Calculated properties

Pb3GeS3Se (R3m) by DFT-HSE06 => calculated bandgap 0.78 eV
VGaO4 (I41/a, no. 88) by DFT-PBEsol => electron effective mass m* 1.72 m0